DFT results

- formation of the RuCl2(OH)⁺/Cl⁻ ion pair in electron collisions with free RuCl3(OH) molecules: r2SCAN-D4//ωB97X-D3(BJ) (remark: not checked against measurements) thermodynamic threshold (T = 0 K) 7.95 eV
- e + Mo(C2H4)(CO)5 → CO + Mo(C2H4)(CO)4+ + 2e (dissociative ionization, gas phase): r2SCAN-D4//ωB97X-D3(BJ) (remark: not checked against measurements) thermodynamic threshold (T = 0 K) 9.52 eV
- fragmentation of an isolated IrH(PF3)2 molecule into IrH(PF3)⁻ and PF3 upon electron attachment: B2GP-PLYP-D3(BJ)//ωB97X-D3(BJ) (remark: not checked against measurements; includes a large, rough spin-orbit shift) thermodynamic threshold (T = 0 K) -0.16 eV
- gas-phase ion-pair formation e⁻ + Si(OH)2(OMe)2 → Si(OH)(OMe)2⁺ + OH⁻ + e⁻: CCSD(T)//ωB97X-D3(BJ) (remark: not checked against measurements) thermodynamic threshold (T = 0 K) 10.39 eV